Computed values

With ωB97M-V//PBE0-D3(BJ), we obtain for gaseous [Mo(OMe)5]2 (remark: spin-contaminated; a ground state's spin is unsure) a ground-spin-state multiplicity of 1.

With HSE06 on r²SCAN geometries, we obtain for an In atom (neighbours O at 2.09, 2.11, 2.12 and 2.17 Å; nearest metal In at 3.16 Å; 2.32 Å from the defect) with the most spin in its sphere at an O vacancy (charge +1; the missing O was bonded to 3 In and 1 Zn; nearest metals In at 2.2 Å, In at 2.3 Å, Zn at 2.6 Å, In at 2.6 Å and Ga at 3.3 Å) in a-InGaZnO (In:Ga:Zn = 4:1:1) (remark: a learned potential made the glass; it may ionize in a larger cell; this form is never the stable one in HSE06) an integrated s spin density within the atom's PAW sphere of 0.083 electrons, a l = 1 projected spin population in the atom's PAW augmentation sphere of 0.034 electrons and a net spin of d character in the atom's projector augmented-wave sphere of 0.008 electrons.

With r²SCAN + T-matrix and Boltzmann transport, we obtain for a substitutional In impurity at the Al site in alpha-Al₂O₃ in No. 167 (charge state -2, off-center In, phonon-carrier scattering neglected, directionally averaged) (remark: this method missed its lab check on dopants that give free carriers; the defect's scattering is probably a little low; may not be converged in the phonon mesh) a lattice thermal conductivity (LTC) with 1 × 10^17 defects/cm^3 at room temperature of 39.5 W/m-K, a κL at room temperature with 1 × 10¹⁸ defects/cm³ of 39.1 W/m-K, a lattice thermal conductivity κl (300 K, 1e19 defects/cm³) of 36.3 W/m-K, a κph (T = 300 K, N_def = 1 × 10²⁰ cm⁻³) of 25.2 W/m-K and a phonon thermal conductivity at room temperature and a defect density of 1 × 10²¹ cm⁻³ of 10.9 W/m-K.

Calculations on wurtzite AlN:In with 16.7% cation substitution and In columns running along the c axis (fully relaxed Al₄₀In₈N₄₈ supercell) with PBEsol (remark: not checked against measurements) yield an a-axis lattice constant of 3.180 Å and a unit-cell parameter c of 5.103 Å.

Calculations on the metathesis reaction MoO₂Cl₂ + Si₂H₆ → MoH(O)₂Cl + SiH₃SiH₂Cl in the gas phase with ωB97M-V//ωB97X-D3(BJ) yield a κ_Eck at 100 °C for the highest-lying TS of 1, a κ_Eck at 200 °C for the highest-lying TS of 1, a κ_Eck at 300 °C for the highest-lying TS of 1 and a κ_Eck at 400 °C for the highest-lying TS of 1.

Calculations on H-doped Σ7 (213̄0)[0001] symmetric tilt grain boundary of hcp Ru (area per solute atom of 0.61 nm²) with r2SCAN (remark: only its sign was checked against measurements; the host has moments that may be an artifact) yield a free-surface minus interface segregation energy per solute atom (Rice-Wang, negative = embrittling), with the solute at its as-cleaved surface site of -0.54 eV and an areal change in separation energy caused by the solute, with no solute rearrangement to other sites on the fracture surface of -0.14 J m⁻².

With r2SCAN, we obtain for an O atom (bonded to 1 Ga and 2 Zn; 3.34 Å from the defect) at an O vacancy holding two H (charge +2; as one H on metal and a hydroxyl; the missing O was bonded to 2 In and 2 Zn; nearest metals Zn at 1.8 Å, In at 2.1 Å, In at 2.4 Å, Zn at 3.0 Å and Ga at 3.4 Å) in a-InGaZnO (In:Ga:Zn = 1:1:2) (remark: not checked against measurements; a learned potential made the glass; without the cell's charged background, about 0.2 eV higher per unit of positive charge; with the core hole its sign may differ) an O 1s binding energy shift without final-state effects, relative to the O average in the defect-free film of -0.09 eV and an initial-state contribution to the O 1s binding energy shift, referenced to the same atom with no defect present of 0.20 eV.

With rev-vdW-DF2, we obtain for CH₃CH₂CHC/Rh(211) a net Bader charge of the adsorbate of -0.34 e, a ΔΦ_ads at an area of 1.07 nm² per adsorbate of -0.38 eV and an upper end of the adsorbate's harmonic vibrational spectrum of 3010 1/cm.

Calculations on the reaction O-H* + SiMe3(NC4H8) → O-SiMe2(NC4H8)* + CH4 (first ligand exchange) on amorphous SiO₂ with a surface OH concentration of 4.1 per nm² (surface cell area 1.45 nm²) with HSE06-D3(BJ)//r²SCAN+rVV10 (remark: not checked against measurements; one patch of a glass that a learned potential made; the reference surface relaxed to a lower form) yield an adsorption energy before reaction (negative if bound) of -1.22 eV, a reaction energy from separated reactants to separated products of -1.80 eV, an E(separated products, best site found) − E(separated reactants) of -2.31 eV, an E_rxn with the gaseous product still adsorbed, relative to the separated reactants of -1.93 eV and a desorption energy of the gaseous product of 0.13 eV.

With HSE06 on r²SCAN geometries, we obtain for GaAs (F-43m) with Sn on 3.7% of the Ga sites (8.1×10²⁰ cm⁻³) (periodic array of neutral dopants, at the undoped r2SCAN lattice, no spin-orbit coupling) (remark: not checked against measurements; the sampled k-points may miss some valleys) a Fermi level position above the CBM (pristine host, same electron density, compensating jellium) of 0.777 eV.

Calculations on an isolated pair of neutral Tc and Os atoms (lowest electronic state found, relative to the separate atoms) with scalar-relativistic Hartree-Fock (remark: not checked against measurements; lacks spin-orbit coupling, which matters here) yield an interaction energy at a separation of 1.8 Å of 6.404 eV and an interaction energy at a separation of 2 Å of 3.352 eV.

With r²SCAN+rVV10, we obtain for the ligand transfer F* + Al(CH3)3 → CH3* + AlF(CH3)2, which hands CH3 to a top La atom (originally bonded to 9 F) on LaF₃(0001) (surface unit cell of 1.33 nm²) (remark: not checked against measurements; the ligand ends on another atom) a reaction energy from the separated reactants to the separated products of 0.87 eV and a product desorption energy of 1.22 eV.

Calculations on gaseous Mo(NtBu)2(NH2)2 (name: diamidobis(tert-butylimido)molybdenum) with ωB97M-V//ωB97X-D3(BJ) yield an energy change of the cation on relaxation from the neutral geometry of -0.53 eV.

Calculations on an O atom (bonded to 3 In and 1 Zn; 2.71 Å from the defect) at an O vacancy holding one H (charge -1; as H on metal; the missing O was bonded to 3 In; nearest metals In at 1.9 Å, In at 2.0 Å, In at 2.4 Å, In at 2.7 Å and Zn at 4.0 Å) in amorphous In-Zn-O with In:Zn = 5:1 with r2SCAN (remark: not checked against measurements; a learned potential made the glass; the structure isn't a minimum in HSE06; it may ionize in a larger cell; metals trap two of the electrons, and in HSE06 such forms are almost never as stable as charge +1; without the cell's charged background, about 0.2 eV higher per unit of positive charge; with the core hole its sign may differ) yield an O 1s binding energy shift without final-state effects, relative to the O average in the defect-free film of -0.03 eV and an initial-state contribution to the O 1s binding energy shift, referenced to the same atom with no defect present of 0.04 eV.

Calculations on a Zn atom (bonded to 4 O and 1 H; to 4 O without the defect; 1.82 Å from the defect) at an O vacancy holding one H (charge +1; as H on metal; the missing O was bonded to 1 Ga and 2 Zn; nearest metals Zn at 1.8 Å, Zn at 2.6 Å, Ga at 3.5 Å, Zn at 3.6 Å and Zn at 3.6 Å) in am-InGaZnO₄ with HSE06 on r²SCAN geometries (remark: such values missed their lab check; a learned potential made the glass; includes a lasting rearrangement of the glass) yield a ⁶⁷Zn quadrupole coupling constant (C_Q) of -20.0 MHz.

Calculations on the dissociation of SiH₂F* into SiHF* and H* on Si-terminated hexagonal MoSi₂(101̄1) with harmonic transition-state theory on r²SCAN+rVV10//rev-vdW-DF2 (remark: the same calculation in rev-vdW-DF2 missed its lab check on barriers) yield a log10 of the reverse reaction rate per site in s⁻¹ at unit coverages and 300 °C of 7.1.